(2×1) Si(100) with H on every dimer atom, one each, etch step (*Ge)(*Si)(*SiH)SiH + H2O2(g) → (*Si)(*SiH)SiH(OH) + *Ge(OH) (H2O2 breaking the Si-Ge back bond; Ge in place of one of the site's Si neighbours), surface area of 1.18 nm² per cell / RPBE//r2SCAN+rVV10 (remark: not checked against measurements) / adsorption energy before reaction (negative if bound) 0.15 eV / reaction energy (from the separated reactants to the product) -2.73 eV
Ba_i in a-SiN:H ([H] = 20 at.%), mean over the most stable site of each cell / r2SCAN+rVV10 on r2SCAN geometries (remark: not checked against measurements; the glass is a bond-switching model; the guest binds to a flaw of the glass in some cells) / transition level above valence band (+2/0) 1.75 eV
Al₃V (I4/mmm), Vac_{Al} defect, tetragonal D0_22-ordered, space group I4/mmm (No. 139) / r2SCAN + transition-state theory with r2SCAN vibrations (remark: this method missed its lab check on diffusion in compounds; uses lower magnetic states in which it wasn't relaxed) / log10 of the defect's own diffusion coefficient in cm²/s at 300 °C (along c) -12.3
scission of SiCl₃F* into SiCl₃* and F* on Si-terminated MnP-type RhSi(011) (cell axes ordered b < a < c) / RPBE//rev-vdW-DF2 (remark: not checked against measurements) / reaction energy (each species adsorbed separately) -0.74 eV
[MoCl₃(OH)(H₂O)₂] in water, spin-1 octahedral complex / ωB97M-V/SMD//B3LYP-D4 with no outer waters / lowest Wiberg bond order from Mo to Cl 0.70 / highest Wiberg bond order from Mo to Cl 0.71 / Wiberg bond order from Mo to hydroxide 1.05 / lowest Wiberg bond order from Mo to water 0.24 / highest Wiberg bond order from Mo to water 0.28
Ru(0001) with no preadsorbed species, band of the antisymmetric C-H stretch of CH3 bonded to C (2 modes per cell) at the reacting site before the step Et* + H* → C2H6 (earlier: C2H6 dissociates at a bond to H), in-plane cell area of 1.0 nm² / r2SCAN+rVV10 / mean length of the stretching bonds 1.093 Å / Cartesian force constant between the bond's two atoms (along the bond) 30.0 eV/Å²
substitutional Cu at a top-layer Si site of the Si-terminated TaSi₂(101̄2) surface / RPBE on rescaled rev-vdW-DF2 geometries (remark: the same calculation in rev-vdW-DF2 missed its lab check on pure metals; metastable, as a structure with a displaced host atom lies lower) / substitution energy (Cu taken from solid Cu, Si returned to solid Si) 1.58 eV / segregation energy (from the like site 4.2 Å deep, negative if this site is favored) 0.32 eV
YCl₃⁺ formation via neutral loss of NH₃ from YCl₃(NH₃)⁺ in the gas phase / ωB97M-V//ωB97X-D3(BJ) (remark: not checked against measurements) / dissociation energy at 0 K 2.03 eV
H⁻ formation from gaseous ZrHF by electron-induced ion-pair dissociation, leaving ZrF⁺ / PBE0-D3(BJ)//ωB97X-D3(BJ) (remark: not checked against measurements) / thermochemical threshold energy at 0 K 9.10 eV
a-InGaZnO₄ at a low density of 5.53 g/cm³, O atom (bonded to 2 Ga and 1 Zn; 3.30 Å from the defect) at an O vacancy (charge 0; the missing O was bonded to 1 In, 2 Ga and 1 Zn; nearest metals Ga at 1.7 Å, Zn at 1.8 Å, In at 2.4 Å, Ga at 2.5 Å and Ga at 3.4 Å) / r²SCAN (remark: such values missed their lab check; a learned potential made the glass) / quadrupole coupling C_Q of ¹⁷O 5.37 MHz / field-gradient asymmetry η 0.72
elementary step Ti(NH)Br₄* → Ti(NH)Br₃* + Br* at the N/Ti-terminated (100) surface of TiN / harmonic transition-state theory on optB88-vdW//rev-vdW-DF2 (remark: the same calculation in rev-vdW-DF2 missed its lab check on barriers) / log10 of the forward rate constant in s⁻¹ (200 °C) 8.7 / log10 of the forward rate constant in s⁻¹ (300 °C) 9.4 / log10 of the forward rate constant in s⁻¹ (400 °C) 9.8 / log10 of the backward rate constant in s⁻¹ (300 °C, per site at unit coverages) 1.3
gas-phase dissociative electron attachment e⁻ + ZrCl3(acac) → ZrCl2(acac) + Cl⁻, acac: acetylacetonato / r2SCAN-D4//ωB97X-D3(BJ) (remark: not checked against measurements) / thermochemical threshold energy at 0 K 0.54 eV
splitting of CHOH* into CH* and OH* on the Al₃Ta(110) surface with aluminum as the outermost layer / harmonic transition-state theory on rev-vdW-DF2 (remark: this method missed its lab check on barriers) / log10 of the forward rate constant in s⁻¹ (200 °C) 12.8 / log10 of the forward rate constant in s⁻¹ (300 °C) 12.9 / log10 of the forward rate constant in s⁻¹ (400 °C) 12.9 / log10 of the backward rate constant in s⁻¹ (300 °C, per site at unit coverages) -3.4
aqueous cleavage of the Si-Si bond of SiF-Si across the dimer of a nine-atom cage cut from Si(100) and capped with H (a cluster model of silicon) by F⁻, 3 extra explicit H2O, [etchant] = 1 M, associative pathway / B3LYP-D4/C-PCM (remark: this method missed its lab check) / Gibbs energy rise at 25 °C (between the two points that set ωB97M-V's barrier) 62.5 kJ/mol
monoclinic HfO₂ (P2₁/c), V_{O}–Zr_{Hf} pair, O site in a shell of 3 Hf, mean radius 2.08 Å, charge states +2 and +1 with net moments of 0 μB and 1 μB respectively / r²SCAN (remark: this method missed its lab check) / transition level above valence band (+2/+1) 2.78 eV / transition level below conduction band (+2/+1) 1.81 eV
α-quartz SiO2(0001) with 9.7 geminal silanols per nm², etch step (*O)SiF3 + H2(g) → *OH + SiHF3(g) (H2 breaking the last Si-O back bond; once the site has reacted with 1 HF), 1.44 nm² cell / r2SCAN+rVV10 (remark: this method missed its lab check on barriers) / activation barrier (from the adsorbed state) 2.17 eV / transition-state energy (relative to the separated reactants) 2.07 eV / reverse barrier (from the adsorbed products) 1.36 eV